With r²SCAN, we obtain for Bi<sub>2</sub>GeO<sub>5</sub> (space group Cmc2<sub>1</sub>) (+3% biaxial strain parallel to (001), zero out-of-plane strain) an energy relative to the unstrained cell of 13.30 meV/atom and a mean in-plane stress, positive in tension of 4.780 GPa.

With MACE-MPA-0+D3(BJ) (machine-learned potential), we obtain for ordered GaSe<sub>0.75</sub>S<sub>0.25</sub> (space group Cm) (+0.75% shear deformation between [010] and [100]) an energy relative to the unstrained cell of 0.050 meV/atom and a shear stress of 0.087 GPa.

Calculations on CS<sub>2</sub> (space group Pa-3) (+0.8% (001) biaxial strain) with rev-vdW-DF2 yield an energy relative to the unstrained cell of 0.016 meV/atom and a mean in-plane stress, positive in tension of 0.085 GPa.

Calculations on B2 RuAl (+4.5% shear deformation between [001] and [110]) with PET-MAD-S 1.6 (machine-learned potential) yield an energy relative to the unstrained cell of 10.64 meV/atom and a shear stress of 5.701 GPa.

Calculations on ordered SnTe<sub>0.25</sub>S<sub>1.75</sub> (space group P3m1) (+1.5% (0001) biaxial strain) with rVV10 yield an energy relative to the unstrained cell of 3.816 meV/atom and a mean in-plane stress, positive in tension of 1.591 GPa.

With GGA-PBEsol, we obtain for ramsdellite TiO<sub>2</sub> (space group Pnma) (+1% (100) biaxial strain) an energy relative to the unstrained cell of 1.538 meV/atom and a mean in-plane stress, positive in tension of 2.249 GPa.

With GGA-PBEsol, we obtain for Sc<sub>4</sub>In<sub>2</sub>GaN<sub>7</sub> (space group I4mm) (+2.4% uniaxial deformation along [001]) an energy relative to the unstrained cell of 4.776 meV/atom and a uniaxial stress, positive in tension of 5.534 GPa.

Calculations on Ruddlesden-Popper Ba<sub>2</sub>ZrO<sub>4</sub> (space group I4/mmm) (+3% uniaxial deformation along [001]) with LDA yield an energy relative to the unstrained cell of 7.509 meV/atom and a uniaxial stress, positive in tension of 4.880 GPa.

Calculations on cubic double perovskite Sr<sub>2</sub>AlNbO<sub>6</sub> (+3.6% uniaxial deformation along [111]) with r²SCAN yield an energy relative to the unstrained cell of 14.15 meV/atom and a uniaxial stress, positive in tension of 10.54 GPa.

With r²SCAN, we obtain for Lu<sub>6</sub>O<sub>3</sub>N<sub>2</sub> (space group C2/m) (+1.5% (100) biaxial strain) (remark: doubtful) an energy relative to the unstrained cell of 6.127 meV/atom.

Calculations on Ga<sub>4</sub>NAs<sub>3</sub> (space group Cm) (+0.75% shear deformation between [010] and [100]) with MACE-MPA-0 (machine-learned potential) yield an energy relative to the unstrained cell of 0.089 meV/atom and a shear stress of 0.185 GPa.

With r²SCAN, we obtain for BaSrZr<sub>2</sub>As<sub>4</sub>O<sub>16</sub> (space group C2/m) (+1.2% shear deformation between [010] and [001]) an energy relative to the unstrained cell of 0.215 meV/atom and a shear stress of 0.354 GPa.

With PET-OMat-S (machine-learned potential), we obtain for Tl<sub>2</sub>NbO<sub>3</sub>F (space group I4mm) (-1% uniaxial deformation along [100]) an energy relative to the unstrained cell of 0.731 meV/atom and a uniaxial stress, positive in tension of -1.301 GPa.

With revTPSS, we obtain for Nb3MoRu2 (space group P4/mmm) (-1.5% uniaxial strain along [001]) an energy relative to the unstrained cell of 3.733 meV/atom and a uniaxial stress, positive in tension of -4.623 GPa.

With MACE-MPA-0 (machine-learned potential), we obtain for Co<sub>2</sub>Pt<sub>2</sub>PdNi (space group P4mm) (+1.5% (001) biaxial strain) an energy relative to the unstrained cell of 4.106 meV/atom and a mean in-plane stress, positive in tension of 3.222 GPa.

Calculations on SrZrO3 (space group Pnma) (+3% biaxial strain in the (100) plane, other dimensions held) with r²SCAN yield an energy relative to the unstrained cell of 27.52 meV/atom and a mean in-plane stress, positive in tension of 9.879 GPa.

With PET-MAD-S 1.6 (machine-learned potential), we obtain for α-Ta (+1.12% shear deformation between [001] and [110]) an energy relative to the unstrained cell of 0.289 meV/atom and a shear stress of 0.504 GPa.

With BLYP+D3(BJ), we obtain for cubic perovskite SrSnO<sub>3</sub> (+1.5% (111) biaxial strain) an energy relative to the unstrained cell of 5.113 meV/atom and a mean in-plane stress, positive in tension of 3.818 GPa.

Calculations on Ba<sub>4</sub>Ca<sub>2</sub>SnGeTe<sub>8</sub> (space group C2/m) (+3% shear deformation between [001] and [010]) with r²SCAN yield an energy relative to the unstrained cell of 4.003 meV/atom and a shear stress of 1.144 GPa.

Calculations on C<sub>2</sub>H<sub>6</sub>Cd (space group P2<sub>1</sub>/c) (+2.25% shear deformation between [010] and [100]) with rVV10 yield an energy relative to the unstrained cell of 0.097 meV/atom and a shear stress of 0.105 GPa.

Calculations on V<sub>5</sub>Se<sub>2</sub>S<sub>2</sub> (space group C2/m) (+1.2% (001) biaxial strain) with PET-OMat-S (machine-learned potential) yield an energy relative to the unstrained cell of 2.703 meV/atom and a mean in-plane stress, positive in tension of 2.385 GPa.

With CHGNet 0.3.0 (machine-learned potential), we obtain for Mn<sub>4</sub>FeRu<sub>3</sub>Ni<sub>4</sub>Ga<sub>4</sub> (space group P-43m) (+0.75% uniaxial deformation along [111]) an energy relative to the unstrained cell of -0.114 meV/atom and a uniaxial stress, positive in tension of 0.599 GPa.

Calculations on Co5Ga4Al (space group P4/mmm) (+1.5% uniaxial strain along [110], other dimensions held) with r²SCAN yield an energy relative to the unstrained cell of 2.842 meV/atom and a uniaxial stress, positive in tension of 5.086 GPa.

With PET-OMat-S+D3(BJ) (machine-learned potential), we obtain for BiZnPTe (space group R-3m) (-0.5% (0001) biaxial strain) an energy relative to the unstrained cell of 0.415 meV/atom and a mean in-plane stress, positive in tension of -0.530 GPa.